First-principles data

| Compound | Symmetry | System | Theory | Remark | Vertical emission energy for radiative capture of an electron by the defect in charge state +1 [eV] |
|---|---|---|---|---|---|
| monoclinic HfO₂ | P2₁/c | Co-on-Hf substitution (Co_Hf), N↑ − N↓ equivalent to 4 μB at q = +1 and 5 μB at q = 0, higher-lying local minimum at q = +1 | hybrid DFT (HSE06) | the same atoms are lower as another defect; may be a broken-symmetry spin state; such energies were too low in their lab check | 4.20 |